DFT results

At the rSCAN level, Mg₃ZnCd₂S₃Se₃ [P31m] (remark: doubtful: it includes the strain energy of another functional's geometry) shows an enthalpy of mixing ΔH_mix from the P3m1 end members MgCdSSe and MgZnSSe of -4.462 meV per atom.